r²SCAN ΔSCF on r²SCAN+rVV10 geometries run on hydroxylated monoclinic HfO2(-111), with 2.3 terminal OH and 2.3 bridging OH per nm², surface Hf atom (bonded to 6 O, and to O of the adsorbate; 1.9 Å below the adsorbate-free surface's top heavy atom) beside the adsorbed product of the step O-W(NtBu)2(NMe2)* + H2O → O-W(NtBu)2(OH)* + HNMe2 (earlier: W(NtBu)2(NMe2)2 binds at O-H and loses NMe2 as HNMe2), coverage 0.76 per nm² (remark: its lab check passed, but had no case like this; its calibration, in a metal, may not carry over; the product may have lower forms; less sure for a transition metal in a compound) finished: Hf 4f7/2 binding energy (referenced to the vacuum level of the adsorbate-free surface, calibrated to one measured line) = 21.28 eV